Simulation summary

compound, space group, theory, result
InGeS, R-3m, r2SCAN+rVV10, effective mass of electrons 0.09 m₀
PtLa2Ge3, Imm2, DFT (PBEsol), density of electronic states g(E) within roughly 0.2 eV on either side of the Fermi level 0.476 states/eV per atom; Voigt–Reuss–Hill shear modulus 35.23 GPa; VRH Young's modulus 93.65 GPa; polycrystalline Poisson's ratio ν (Hill average) 0.329; longitudinal wave velocity of the polycrystalline aggregate 4.036 km s⁻¹; aggregate shear-wave velocity VS 2.038 km s⁻¹